DFT results

[HSE06 hybrid DFT] Ga2Al3As5 [Cm], at 4 GPa: computed minimum direct energy gap = 2.643 eV
[DFT (PBEsol)] Be2SnSiP4 [I-4], +3% biaxial strain in (001), no Poisson relaxation: energy relative to the unstrained structure = 19.21 meV per atom, mean in-plane normal stress in the tension-positive convention = 5.373 GPa
[r²SCAN+rVV10] TiAlC2 [P4/mmm], on the lattice of HfAlC2: D(E) averaged from about 0.2 eV below to about 0.2 eV above EF = 0.547 states/eV per atom, mean Fermi speed = 4.396 10⁵ m/s
[HISS] K2I2BrCl [P1]: frequency of the highest optical mode at Γ in the computed cell = 207.9 cm⁻¹
[AM05] Rb2AgRhH6 [P-3m1]: computed minimum direct energy gap = 2.406 eV
[DFT (PBEsol)] Mg2Ga [P63/mmc]: formation energy = -0.1 eV per atom; vs measured: Mg2Ga (P-62c): formation enthalpy = -35.1 kJ/mol (referred to solid Mg and solid Ga)
[PET-OMat-S (machine-learned potential)] BaGa4Ge3 [P4/mmm]: mean atomic volume = 23 Å³ per atom
[DFT (PBEsol)] HfTi2SiO8 [Cmm2], at 6 GPa: mean atomic volume = 10 Å³ per atom
[HSE06 hybrid DFT] anti-ThCr2Si2-type La2BiO2, -0.8% (001) biaxial strain: mean atomic volume = 23 Å³ per atom
[PET-OMat-S (machine-learned potential)] GeSi2 [Imma], -1% axial strain in the [010] direction: mean atomic volume = 21 Å³ per atom
[r²SCAN+rVV10] LuHBrI [P63mc]: formation energy = -1.6 eV per atom
[revPBE0] Sc2InN3 [I4/mmm]: computed E_gap = 2.4 eV
[SCAN] NaTaN2 [I-42d]: formation energy = -1.1 eV per atom
[HSE06 hybrid DFT] InAsSnS [R3m] (remark: doubtful: it includes the strain energy of another functional's geometry): formation energy = -0.2 eV per atom
[LMBJ] Al4PAs2Sb [I-42m]: computed E_gap = 1.8 eV
[HSE06 hybrid DFT] Fr2CsBiH2F4 [I4/mmm]: computed minimum direct energy gap = 3.219 eV, hole eff. mass (directional harmonic avg.) = 0.711 m₀